Simulation summary

[RPBE] O impurity atom in an interstitial site of the asymmetric 33.6° Σ33 (-2 -13 5)/(-3 -3 2) GB in bcc Mo, site ranked 76 of 90 by stability with a machine-learned interatomic potential (1 = most stable), 0.72 solute atoms/nm² (remark: not checked against measurements): segregation energy E_seg, referenced to the lowest-energy site in bulk Mo (negative means segregation is favorable) = -0.51 eV